Q: What does r²SCAN give for the (100) face of yttrium zirconium phosphide Y$_{2}$ZrP$_{3}$ (I4/mmm, no. 139) (d$_{slab}$ = 5.8 Å)?
A: The work function is 3.69 eV.